When CaAg4P2 [P4_2/mnm, No. 136] is calculated with OFR2, the mean density of states in a window of roughly ±0.4 eV centred on E_F is 0.172 states/eV per atom.
We ran r2SCAN on the neutral point defect V_Te (site 2 of 2) in Sc8Ge3BiTe4 [R-3m, No. 166] (32-site supercell) and found that its mean density of states in a window of roughly ±0.4 eV centred on E_F is 0.364 states/eV per atom.
When Si substituting for As (site 2 of 2) in Cs2Mo3As3 [P-6m2] (1 in 12) is calculated with HSE06, the mean density of states in a window of roughly ±0.4 eV centred on E_F is 0.304 states/eV per atom.
When the neutral point defect Hf_Ga (site 3 of 3) in HfGa2 [Cmmm, No. 65] (36-site supercell) is calculated with SCAN+rVV10, the mean density of states in a window of roughly ±0.4 eV centred on E_F is 0.383 states/eV per atom.
When the point defect Pt_Mo in MoP2 [Cmc2_1, No. 36] (on 1 of 12 sublattice sites) is calculated with OFR2, the mean density of states in a window of roughly ±0.4 eV centred on E_F is 0.239 states/eV per atom.
We ran HSE03 on Hf6ZrN7 [C2/m, No. 12] and found that its mean density of states in a window of roughly ±0.4 eV centred on E_F is 0.279 states/eV per atom.
When Sb substituting for Si in BaScSi [P4/nmm] (1 in 8) is calculated with PBEsol, the mean density of states in a window of roughly ±0.4 eV centred on E_F is 0.859 states/eV per atom.
When YPtSi2 [P2_1/m, No. 11] is calculated with optB86b-vdW, the mean density of states in a window of roughly ±0.4 eV centred on E_F is 0.333 states/eV per atom.
When TiNi2Cu [P4/mmm, No. 123] is calculated with TM, the mean density of states in a window of roughly ±0.4 eV centred on E_F is 0.519 states/eV per atom.
When the point defect Sr_Y in cubic Laves phase YCo2 [Fd-3m, No. 227] (12.5% Sr doping) is calculated with optPBE-vdW, the mean density of states in a window of roughly ±0.4 eV centred on E_F is 1.262 states/eV per atom, the spin polarization near the Fermi level is -41.91 %, the total spin magnetic moment of the cell is 11.8 Bohr magnetons and the largest on-site spin moment is 0.905 Bohr magnetons.
We ran r2SCAN on a neutral Rh vacancy in Zr2RhPt3Si4 [P-4m2] (40-atom cell) and found that its mean density of states in a window of roughly ±0.4 eV centred on E_F is 0.269 states/eV per atom.
We ran MS-B86bl on the neutral point defect V_Nb (site 2 of 3) in Nb3Mo4 [R3m, No. 160] (28-site supercell) and found that its mean density of states in a window of roughly ±0.4 eV centred on E_F is 0.690 states/eV per atom.
We ran r2SCAN on 2H-NbSe2 [P63/mmc] and found that its mean density of states in a window of roughly ±0.4 eV centred on E_F is 0.705 states/eV per atom.
When Pt2Si3 [P6_3/mmc, No. 194] is calculated with rMS-RPBEl, the mean density of states in a window of roughly ±0.4 eV centred on E_F is 0.272 states/eV per atom.
We ran MS-B86bl on W substituting for Hf (site 3 of 3) in Hf6VCN6 [I4/mmm] (8.33% W) and found that its mean density of states in a window of roughly ±0.4 eV centred on E_F is 0.385 states/eV per atom.
When Nb6Co5Rh [C2/m, No. 12] is calculated with GAM, the mean density of states in a window of roughly ±0.4 eV centred on E_F is 1.142 states/eV per atom.
When the neutral point defect V_Ba (site 1 of 2) in Ba3Fe2SnO9 [P4/mmm, No. 123] (30-site supercell) is calculated with PBEsol, the mean density of states in a window of roughly ±0.4 eV centred on E_F is 0.301 states/eV per atom and the largest on-site spin moment is 2.626 Bohr magnetons.
When a neutral Si interstitial in Sr2Rh2GeSi [P4mm] (24-atom cell) is calculated with HSE06, the mean density of states in a window of roughly ±0.4 eV centred on E_F is 0.340 states/eV per atom.
When In substituting for Si (next to 8 Nb and 2 Si) in TaNb4Si3 [C2/c] (1 in 12) is calculated with GAM, the mean density of states in a window of roughly ±0.4 eV centred on E_F is 0.589 states/eV per atom.
We ran PBEsol on Na2CuN [P4/mmm, No. 123] and found that its mean density of states in a window of roughly ±0.4 eV centred on E_F is 0.325 states/eV per atom.
We ran HSEsol+SOC on Cd3Y3Au2Ag [P-62m, No. 189] and found that its mean density of states in a window of roughly ±0.4 eV centred on E_F is 0.521 states/eV per atom.
When the point defect Ta_Ca in Ca2Pd3Ga [R-3m, No. 166] (25% Ta doping) is calculated with LDA, the mean density of states in a window of roughly ±0.4 eV centred on E_F is 0.674 states/eV per atom.
We ran PBEsol on Zr substituting for Ca in CaCu2O3 [Pmmn] (1 in 8) and found that its mean density of states in a window of roughly ±0.4 eV centred on E_F is 0.312 states/eV per atom.
We ran PBEsol on Re substituting for Cu in TiCu2Al [Fm-3m] (25% Re) and found that its mean density of states in a window of roughly ±0.4 eV centred on E_F is 0.541 states/eV per atom.
When WAs2 [C2/m, No. 12] is calculated with SG4, the mean density of states in a window of roughly ±0.4 eV centred on E_F is 0.409 states/eV per atom.
When the point defect Pd_Hf (15-fold site) in Hf5Si3 [P-31m, No. 162] (on 1 of 30 sublattice sites) is calculated with HSE06, the mean density of states in a window of roughly ±0.4 eV centred on E_F is 0.365 states/eV per atom.
When the neutral point defect N_i in RuRhCoAl [P3m1, No. 156] (36-site supercell) is calculated with r2SCAN, the mean density of states in a window of roughly ±0.4 eV centred on E_F is 0.695 states/eV per atom, the spin polarization near the Fermi level is -31.82 %, the total spin magnetic moment of the cell is 24.62 Bohr magnetons and the largest on-site spin moment is 2.147 Bohr magnetons.
When the point defect In_Ga (4-fold site) in YRh2Ga2 [Cmme, No. 67] (on 1 of 12 sublattice sites) is calculated with PBEsol, the mean density of states in a window of roughly ±0.4 eV centred on E_F is 0.501 states/eV per atom.
We ran r²SCAN+D3(BJ) on MgY2Cu2 [P4/mbm] and found that its mean density of states in a window of roughly ±0.4 eV centred on E_F is 0.814 states/eV per atom.
We ran r2SCAN on Cu substituting for Rh (14-fold site) in Sc2FeRh5B2 [P4/mbm] (1 in 20) and found that its mean density of states in a window of roughly ±0.4 eV centred on E_F is 0.370 states/eV per atom, its spin polarization near the Fermi level is -21.24 %, its total spin magnetic moment of the cell is 17.09 Bohr magnetons and its largest on-site spin moment is 3.392 Bohr magnetons.
We ran SG4 on W4C3 [I4/mmm, No. 139] and found that its mean density of states in a window of roughly ±0.4 eV centred on E_F is 0.398 states/eV per atom.
We ran SCAN on the point defect Ag_Cu in HfCu4Al [F-43m, No. 216] (on 1 of 16 sublattice sites) and found that its mean density of states in a window of roughly ±0.4 eV centred on E_F is 0.408 states/eV per atom.